Simulation summary

Q: What does r²SCAN give for Re3FeCo4 (space group I4/mmm) (remark: doubtful)?
A: The computed band gap is 0.00 eV.

Q: What does MS-PBEl give for ZrSnS4 (space group C2/m) (remark: doubtful: it includes the strain energy of another functional's geometry)?
A: The formation energy is -0.89 eV/atom.

Q: What does HSE06 give for FeNiSe4 (space group P21/c) (remark: doubtful)?
A: The volume is 17.6 Å³/atom.

Q: What does PBEsol give for Y2W (space group I4/mmm)?
A: The computed band gap is 0.00 eV.

Task: estimate the LDA (VWN) result for Ta3Co5 (space group Cmmm).
Answer: density of states within about 0.2 eV of the Fermi level 0.931 states/eV per atom

Q: What does HSE06+D3 give for C5H4N2O3Se2 (space group P-1) (under an applied pressure of 2 GPa)?
A: The computed smallest direct gap is 3.170 eV and the hole mass (harmonic mean over directions) is 1.968 m_e.

Task: estimate the r²SCAN result for Ag2TiN2 (space group P-3m1).
Answer: density 7.771 g/cm³, mean distance to the nearest neighbour 2.207 Å, lattice constant a 3.067 Å, lattice constant c 7.651 Å and mean distance from the Ag site to its 3 nearest neighbours 2.432 Å

Q: What does PBEsol give for Hf3PdCoNiAl3 (space group P-6)?
A: The density of states within about 0.2 eV of the Fermi level is 0.423 states/eV per atom.

Q: What does rev-vdW-DF2 give for FeGe2F6 (space group P-1) ((001) plane strained biaxially by -3%, remaining dimensions unchanged)?
A: The magnetic moment is 0.44 μB/atom.

Task: estimate the MACE-MPA-0 (machine-learned potential) result for Zr4Mo7Ge6 (space group Im-3m).
Answer: formation energy -0.31 eV/atom

Task: estimate the vdW-DF-cx result for MgZr3As (space group Pm-3m).
Answer: volume 25.2 Å³/atom

Q: What does r2SCAN+rVV10 give for Bi2GaSbTe6 (space group Cm)?
A: The electron effective mass is 0.23 m_e.

Q: What does WC give for Ca3Y (space group Cmmm) (under an applied pressure of 8 GPa)?
A: The density of states within about 0.2 eV of the Fermi level is 1.313 states/eV per atom and the mean Fermi velocity is 1.794 10⁵ m/s.

Task: estimate the WC result for YScSb (space group P4/nmm).
Answer: bulk modulus 78 GPa

Task: estimate the rev-vdW-DF2 result for Sb6SeS5 (space group P1).
Answer: volume 26.8 Å³/atom

Q: What does WC give for CrSO4 (space group C2/c)?
A: The largest spin moment on one atom is 3.406 μB.

Task: estimate the r2SCAN+D3(BJ) result for Mg2SiS4 (space group P-3m1) (-2% uniaxial strain along [11-20]).
Answer: electron effective mass 0.34 m_e

Q: What does SevenNet-0 (machine-learned potential) give for Y3Ni2AuAl3 (space group P-62m)?
A: The shear modulus (Hill average) is 20.62 GPa, the Young's modulus (Hill average) is 57.35 GPa, the elastic constant C11 is 112.2 GPa, the elastic constant C12 is 69.23 GPa, the elastic constant C13 is 80.53 GPa and the elastic constant C33 is 100.9 GPa.

Task: estimate the PET-OMat-S (machine-learned potential) result for dihafnium sulfide (Hf2S) (space group P63/mmc).
Answer: volume 19.5 Å³/atom

Q: What does r²SCAN give for HfTi2C2 (space group P3m1)?
A: The density of states within about 0.2 eV of the Fermi level is 0.339 states/eV per atom.

Task: estimate the HSE06 result for BaTi2InO6 (space group Cm).
Answer: largest spin moment on one atom 0.362 μB

Q: What does PBEsol give for Ga7As4Sb3 (space group R3)?
A: The volume is 25.0 Å³/atom.

Q: What does LDA give for Sn3S4Te2 (space group P3m1) (remark: doubtful: it includes the strain energy of another functional's geometry)?
A: The formation energy is -0.12 eV/atom.

Q: What does PBEsol give for Ag5Li4 (space group I4/mmm)?
A: The volume is 17.1 Å³/atom.